α-cristobalite SiO2(101) with a single-silanol density of 4.9 nm⁻², band of the Si-O stretch of OH bonded to Hf and Si (mixed with the bend of OH bonded to Si; motion of the slab's own bonds; 2 modes per cell) at the reacting site after the step O-HfCl3* + H2 → O-HfHCl2* + HCl (earlier: HfCl4 binds at O-H and loses Cl as HCl), 1.6 nm² per periodic cell by DFT (PBEsol) (remark: the product may have lower forms) → bond length averaged over the stretching bonds 1.689 angstrom